- ZnHgSSe (P2/m): r²SCAN Hg-site bond length averaged over the 6 nearest neighbours 2.720 angstrom